compound, case, method, remark, "infrared intensity lost (per cell, as that of one line of the same height) [km/mol]"
α-cristobalite SiO2(101) slab bearing 4.9 single silanols (≡Si-OH) per square nanometer of surface, "loss peak (mostly the antisymmetric C-H stretch of CH3 bonded to Si) in the infrared difference spectrum (after less before, reacting groups only, field normal to the surface, 20 cm-1 line width) of the step O-SiMe3* + MgCp2 → O-Mg(C5H5)* + Si(C5H5)Me3 (earlier: SiMe3(NMe2) binds at O-H and loses NMe2 as HNMe2), cell covering 1.6 square nanometres", r2SCAN+rVV10, not checked against measurements; the product may have lower forms, 16